Calculated properties

barium bismuth oxide BaBi2O6 (P-31m), S substituting for O, 1 in 18 by r2SCAN+D3(BJ)-ATM -> calculated largest spacing between adjacent energy levels near the Fermi level 1.351 eV, calculated HOMO-LUMO energy gap ΔE_HL 1.351 eV; vs observed: undoped BaBi2O6 (P-31m): optical gap 2.6 eV (diffuse reflectance)
cadmium tin sulfide CdSnS2 (P4/mmm), In substituting for Sn, 1 in 8 by r2SCAN+rVV10 -> unit-cell edge length a 3.955 Å, cell length c 5.577 Å, ⟨d_NN⟩ (dopant site, 6-fold coordination) 2.740 Å, atomic volume change ΔΩ/Ω_0 -0.551 %